* a single Co adatom on bare InAs(110): PBEsol (remark: the same calculation in r2SCAN+rVV10 missed its lab check on barriers; a lower site was missed; the adatom is metastable, as it's lower once it enters or rearranges the surface; it may sink or react before it hops; it lies within the top layers, so is no ordinary adatom) hopping diffusion barrier in the easiest direction 0.324 eV
* VSi2 in P6222, no. 180, randomly distributed O interstitials, concentration of 3.2 per 100 lattice sites, magnetic moments initialized parallel: PBEsol (remark: the interstitials may not be on their most stable site) mean size of an atom's magnetic moment 0.00 μB, largest size of an atom's magnetic moment 0.01 μB
* hexagonal La2O3, N–N defect pair (N_O–N_O), charge -1, spin 1/2, on the O site with 6 La at a mean 2.73 Å and the O site with 4 La at a mean 2.39 Å, about Cs symmetry, nucleus: O with 4 La at 2.37 to 2.45 Å, 3.07 Å from the atom with the most spin: HSE06 (remark: this charge is never the stable one) net p spin on the atom (in its PAW sphere) 0.014 electrons
* unpassivated Si(111)-2×2 with adatoms and rest atoms, etch step SOCl2(g) → Cl (on 1 Si) + SOCl (on 1 Si) (SOCl2 breaking its S-Cl bond), cell area 1.54 nm²: HSE06-D3(BJ)//r²SCAN+rVV10 (remark: not checked against measurements) adsorption energy before reaction (negative if bound) -0.59 eV, reaction energy (from the separated reactants to the product) -3.20 eV, energy of the same dissociation (from the separated reactants to its lowest product found, which may be bonded otherwise than in the equation) -3.40 eV